- bare Ir(111) surface, surface Ir atom (bonded to 9 Ir, and to O of the adsorbate; 0.1 Å above the adsorbate-free surface's top heavy atom; one of 2 alike) beside the adsorbed product of the step H2O → OH* + H* (H2O dissociates at a bond to H), coverage 0.98 per nm²: PBEsol ΔSCF on r2SCAN+rVV10 geometries (remark: the product may have lower forms) iridium 4f7/2 electron binding energy below the Fermi level after calibration against a single experimental peak 60.61 eV, ΔBE(Ir 4f7/2) vs. the substrate peak -0.20 eV